With r2SCAN ΔSCF on r2SCAN+rVV10 geometries, we obtain for an In atom (bonded to 3 N) of gaseous tris(dimethylamido)indium (In(NMe2)3) (single molecule in vacuum) (remark: its lab check passed, but lacked some of these elements; its calibration, in a metal, may not carry over) an In 3d5/2 XPS binding energy on the vacuum scale with single-line experimental calibration of 450.10 eV. Calculations on a surface In atom (bonded to 4 O, and to F of the adsorbate; 4.1 Å below the adsorbate-free surface's top heavy atom) beside reacted HF (split into F (on In and Zn) and H (on O)) on bare amorphous InGaZnO4 substrate (areal coverage of 0.86 per square nanometer) with PBEsol ΔSCF on r2SCAN+rVV10 geometries (remark: its lab check passed, but had no case like this; one small patch, and a learned potential made the glass; its calibration, in a metal, may not carry over; other products may be lower) yield an In 3d5/2 binding energy (referenced to the vacuum level of the adsorbate-free surface, calibrated to one measured line) of 450.53 eV.